First-principles data

Within r²SCAN, a (11$\bar{2}$0)-oriented surface of Hg$_2$Zn$_3$Se$_2$Te$_3$ (space group #160) (6.5 Å thin film) is found to have an electron affinity of 4.08 eV.
Within r²SCAN, an atomically thin sheet of AsP$_3$ (space group #6) (layer number N = 1) (remark: doubtful) is found to have an electron affinity of 3.96 eV.
Within HSE06@PBE, the (010) surface of SiGe2N4 (space group P21/m) (6.0 Å film) is found to have an electron affinity of 4.33 eV.
A (11$\bar{2}$0)-oriented surface of KLi$_2$As (space group #166) (11.0 Å thin film) was studied in HSE, where its electron affinity equals 2.96 eV.
A sheet of SnTe (space group Pnma) (2 layers) was studied in rVV10, where its electron affinity equals 3.82 eV. Experiment gives SnTe (Fm-3m) an electron affinity of 4.2 eV (8e+20 carriers per cm³, from Al-Al2O3-SnTe junction, tunnelling).
Within GGA-PBEsol, a (11$\bar{2}$0)-oriented surface of BaTiSe$_3$ (space group #156) (9.0 Å thin film) is found to have an electron affinity of 3.16 eV.
A (001)-oriented surface of Zn$_2$ZrF$_8$ (space group #12) (8.5 Å thin film) was studied in HSE, where its electron affinity equals 2.69 eV.
A (100)-oriented surface of Mg$_2$CdSe$_2$Te (space group #36) (6.5 Å thin film) was studied in r²SCAN, where its electron affinity equals 3.12 eV.
A (110)-oriented film of In$_2$PSb (thickness of about 9 Å, with substitution of the outermost P by As) was studied in HISS, where its electron affinity equals 3.69 eV.
The (100) surface of BaZnTiSe4 (space group P4/nbm) (12.2 Å film) was studied in DFT-LDA, where its electron affinity equals 4.45 eV.
Within PBEsol+D3(BJ), a (10$\bar{1}$0)-oriented film of Cs$_2$LaAgI$_6$ (thickness of about 7 Å, with substitution of the outermost I by Cl) is found to have an electron affinity of 2.28 eV.
A (010)-oriented surface of K$_2$HgTe$_2$ (space group #12) (10.6 Å thin film) was studied in HSE, where its electron affinity equals 2.59 eV.